Simulation summary

At the PW91 level, InWO3 (Pm-3m) (started as R-3c) (remark: doubtful) shows a N(E) within ~0.4 eV of E_F of 0.248 states/eV per atom.